{"formula": "C6H7FO3", "sg": "P1", "xc": "HSE06+D3", "maximum first-shell bond length around carbon [Å]": 1.090}
{"formula": "C4H16Cl6N2Pt", "sg": "Immm", "case": "at 2 GPa", "xc": "HSE06+D3", "maximum first-shell bond length around carbon [Å]": 1.085, "relative volume change [%]": -14.20}
{"formula": "post-aragonite CaCO3", "sg": "Pmmn", "case": "at 8 GPa", "xc": "r2SCAN", "maximum first-shell bond length around carbon [Å]": 1.295, "relative volume change [%]": -8.374}
{"formula": "C2N2O6S2", "sg": "C2/c", "case": "at 4.5 GPa", "xc": "r²SCAN+D3(BJ)", "maximum first-shell bond length around carbon [Å]": 1.294, "relative volume change [%]": -15.35}
{"formula": "Sc2W2BC2", "sg": "P1", "case": "ε_biax = +0.8% in the (001) plane", "xc": "r2SCAN", "maximum first-shell bond length around carbon [Å]": 2.371, "ε_zz (z normal to the (001) plane) [%]": -0.341}
{"formula": "C34H44", "sg": "P-1", "case": "under 0.5 GPa pressure", "xc": "HSE06+D3", "maximum first-shell bond length around carbon [Å]": 1.501, "relative volume change [%]": -4.003}
{"formula": "carbon dioxide", "sg": "Cmce", "case": "under 2 GPa pressure", "xc": "r²SCAN+rVV10", "maximum first-shell bond length around carbon [Å]": 1.159}
{"formula": "hexachlorobenzene", "sg": "P2_1/c", "case": "ε_biax = -0.5% in the (100) plane", "xc": "HSE06+D3", "maximum first-shell bond length around carbon [Å]": 1.397, "ε_zz (z normal to the (100) plane) [%]": 0.278}
{"formula": "C6FI2N3O6", "sg": "C2", "xc": "HSE06+D3", "maximum first-shell bond length around carbon [Å]": 1.476}
{"formula": "ordered Hf2.5Zr0.5CP", "sg": "Amm2", "xc": "r2SCAN", "maximum first-shell bond length around carbon [Å]": 2.298}
{"formula": "LuScMn4C4", "sg": "F222", "case": "ε_biax = +1.2% in the (001) plane", "xc": "r2SCAN", "maximum first-shell bond length around carbon [Å]": 2.017, "ε_zz (z normal to the (001) plane) [%]": -1.242}
{"formula": "C6H4F4Br2P2", "sg": "P-1", "case": "under 1.5 GPa pressure", "xc": "HSE06+D3", "maximum first-shell bond length around carbon [Å]": 1.342, "relative volume change [%]": -12.69}